DFT results

crystal  symmetry  observed  theory  result
BaMg2N2  Pnma, #62  -  r²SCAN  volumetric mass density 4.72 g/cm3; decomposition energy ΔEd (compound minus competing phases) 90 meV per atom; E_coh 3.75 eV per atom
Mg3Pt3Au2B  P-62m  -  r²SCAN  volumetric mass density 12.90 g/cm3; decomposition energy ΔEd (compound minus competing phases) 13 meV per atom; E_coh 4.54 eV per atom; density of states at the Fermi level 0.22 per eV per atom
SrCaSiO4  Pnma  SrCaSiO4 (α'L, Pna21): density 3.946 g/cm³ (X-ray density)  r²SCAN  volumetric mass density 3.49 g/cm3; decomposition energy ΔEd (compound minus competing phases) 7 meV per atom; E_coh 6.13 eV per atom
CsSc9Te12  Cm, #8  -  r2SCAN+rVV10  volumetric mass density 4.76 g/cm3; E_coh 4.54 eV per atom; density of states at the Fermi level 0.423 per eV per atom
Ba3Al12S20  Pmn21, #31  -  r²SCAN  volumetric mass density 2.82 g/cm3; decomposition energy ΔEd (compound minus competing phases) 32 meV per atom; E_coh 4.58 eV per atom
BiSb2As  R3m, #160  -  r2SCAN+D4  volumetric mass density 7.39 g/cm3; decomposition energy ΔEd (compound minus competing phases) 24 meV per atom; density of states at the Fermi level 0.06 per eV per atom
NaCa12Sn4SbTe18  Cm, #8  -  r²SCAN  volumetric mass density 4.80 g/cm3; decomposition energy ΔEd (compound minus competing phases) 17 meV per atom; E_coh 3.68 eV per atom
In2SeS2  R3m, #160  -  r²SCAN  volumetric mass density 4.75 g/cm3; decomposition energy ΔEd (compound minus competing phases) 24 meV per atom; E_coh 3.37 eV per atom
Ba6Sb2O  I4/mcm, #140  -  r²SCAN  volumetric mass density 4.50 g/cm3; decomposition energy ΔEd (compound minus competing phases) 223 meV per atom; E_coh 3.41 eV per atom; density of states at the Fermi level 0.51 per eV per atom
Al3O4  C2, #5  -  r²SCAN  volumetric mass density 3.81 g/cm3; E_coh 6.20 eV per atom
ScAl2N3  Immm, #71  -  r²SCAN  volumetric mass density 4.16 g/cm3; decomposition energy ΔEd (compound minus competing phases) 235 meV per atom; E_coh 5.84 eV per atom
NaNi2AlO6  C2/m, #12  -  r²SCAN  volumetric mass density 3.88 g/cm3; decomposition energy ΔEd (compound minus competing phases) -12 meV per atom; E_coh 4.83 eV per atom
Lu6Pt7Cu  R-3, #148  -  MS2  volumetric mass density 15.59 g/cm3; density of states at the Fermi level 0.46 per eV per atom
NaSr3CrRu2ReO16  P-4m2, #115  -  r²SCAN  volumetric mass density 4.22 g/cm3; decomposition energy ΔEd (compound minus competing phases) 33 meV per atom; E_coh 5.15 eV per atom
PdSn2  Fm-3m, #225  -  r²SCAN  volumetric mass density 8.39 g/cm3; decomposition energy ΔEd (compound minus competing phases) -2 meV per atom; E_coh 3.88 eV per atom; density of states at the Fermi level 0.35 per eV per atom
Tb2SiO5  P21/c  -  HSE06  volumetric mass density 7.01 g/cm3; decomposition energy ΔEd (compound minus competing phases) 17 meV per atom
HgSn7Se14  R-3, #148  -  r2SCAN+rVV10  volumetric mass density 6.02 g/cm3; E_coh 3.27 eV per atom; density of states at the Fermi level 0.038 per eV per atom
BaLa9As8SeS  R3m, #160  -  r2SCAN+rVV10  volumetric mass density 5.89 g/cm3; decomposition energy ΔEd (compound minus competing phases) 14 meV per atom; E_coh 5.48 eV per atom; density of states at the Fermi level 0.15 per eV per atom
Sn3O4F4  Pbcn, #60  -  r2SCAN+rVV10  volumetric mass density 6.05 g/cm3; decomposition energy ΔEd (compound minus competing phases) 28 meV per atom; E_coh 4.56 eV per atom
GaSiAs  Imm2  -  r²SCAN  volumetric mass density 4.38 g/cm3; E_coh 3.74 eV per atom
YB3O6  P63/mmc  -  r²SCAN  volumetric mass density 2.30 g/cm3; decomposition energy ΔEd (compound minus competing phases) 92 meV per atom; E_coh 6.85 eV per atom
In5As3P2  Imm2, #44  -  r²SCAN  volumetric mass density 5.23 g/cm3; decomposition energy ΔEd (compound minus competing phases) 4 meV per atom; E_coh 3.12 eV per atom
BaSr11Fe8O24  C2/m, #12  -  r2SCAN+U  volumetric mass density 5.20 g/cm3; decomposition energy ΔEd (compound minus competing phases) 12 meV per atom
Sr3As2O6  R-3, #148  -  r²SCAN  volumetric mass density 4.80 g/cm3; decomposition energy ΔEd (compound minus competing phases) -21 meV per atom; E_coh 5.02 eV per atom